Computed values

Crystal	Symmetry	Theory	Remark	E$_{f}$ [eV/atom]	experiment
tetragonal CaLaZn	I4mm	DFT-HSE06	doubtful: it includes the strain energy of another functional's geometry	-0.17	-
triclinic C$_{12}$H$_{4}$P$_{2}$Se$_{2}$	P$\bar{1}$	HSE06+D3(BJ)	doubtful: it includes the strain energy of another functional's geometry	0.46	-
RuNi3Si2	P-6m2	DFT-PBEsol	-	-0.46	-
PtVGeSi	P4mm	DFT-HSE06	doubtful: it includes the strain energy of another functional's geometry	-0.34	-
monoclinic Os$_{2}$O$_{2}$BrCl$_{3}$	C2	rev-vdW-DF2	-	-0.77	-
rhombohedral NiAg$_{2}$Mn$_{2}$O$_{6}$	R3	DFT-HSE06	-	-1.20	-
rhombohedral Au$_{2}$Ag$_{3}$	R$\bar{3}$m	DFT-PBEsol	-	-0.04	-
orthorhombic MnFe$_{3}$PtPd	Pmm2	DFT-r2SCAN	doubtful	-0.14	-
cubic WMn$_{4}$Al	F$\bar{4}$3m	DFT-HSE06	doubtful	0.44	-
In2SnS	Pmn21	AM05	doubtful: it includes the strain energy of another functional's geometry	-0.16	-
cubic SrBaZrVO$_{6}$	F$\bar{4}$3m	DFT-r2SCAN	-	-3.31	-
monoclinic Li$_{2}$SnGeSe$_{4}$	Cm	DFT-r2SCAN	-	-0.79	-
orthorhombic Pb$_{2}$MgHgS$_{4}$	Pmm2	DFT-r2SCAN	-	-0.71	-
La4Ni6Rh2SiGe7	I-42m	DFT-PBEsol	-	-0.80	-
Pt3NiSe8	R-3m	DFT (LDA)	doubtful: it includes the strain energy of another functional's geometry	-0.26	-
tetragonal Fe$_{2}$PtMnNi$_{4}$	P4/mmm	mBEEF	doubtful: it includes the strain energy of another functional's geometry	-0.17	-
monoclinic InAl$_{2}$BN$_{4}$	Cm	MACE-MPA-0 (machine-learned potential)	-	-0.67	-
rhombohedral YBO$_{3}$ (yttrium borate)	R$\bar{3}$c	DFT-PBEsol	-	-3.19	-
orthorhombic ZnFe$_{2}$O$_{4}$ (ZFO)	Imma	DFT-PBEsol	-	-1.32	ZnFe2O4 (Fd-3m): formation enthalpy = -281.7 kcal/mol (298 K)
rhombohedral Ba$_{2}$AuO$_{2}$Br	R$\bar{3}$m	DFT-HSE06	-	-2.13	-
RbLiHgTe2	I-4m2	DFT-r2SCAN	-	-0.89	-
rhombohedral Sn$_{3}$Ge$_{6}$Si$_{5}$	R3m	PET-MAD-S 1.6 (machine-learned potential)	-	0.08	-
tetragonal Ta$_{2}$Co$_{3}$Al	P4/mmm	DFT-r2SCAN	-	-0.20	-
MnFe8Ni3	Pmmm	MS1	-	-0.03	-
rhombohedral SnZn$_{6}$S$_{7}$	R3m	optB88-vdW	doubtful: it includes the strain energy of another functional's geometry	-0.86	-
tetragonal CdZn$_{4}$S$_{3}$Se$_{2}$	I$\bar{4}$m2	PET-MAD-S 1.6 (machine-learned potential)	-	-0.92	-
In4GaSb5	I-4	WC	doubtful: it includes the strain energy of another functional's geometry	-0.08	-
tetragonal Ti$_{4}$AlN$_{4}$	I4/m	rVV10	doubtful: it includes the strain energy of another functional's geometry	-1.41	-
SrAg4Sb4	I4/m	GAM	doubtful: it includes the strain energy of another functional's geometry	0.16	-
NbPtCu4	F-43m	DFT-r2SCAN	-	-0.19	-
tetragonal NbW$_{2}$Re$_{4}$	I4mm	DFT-HSE06	doubtful: it includes the strain energy of another functional's geometry	0.03	-
orthorhombic Sr$_{2}$Ga$_{2}$O$_{5}$	Immm	MACE-MPA-0 (machine-learned potential)	-	-2.29	-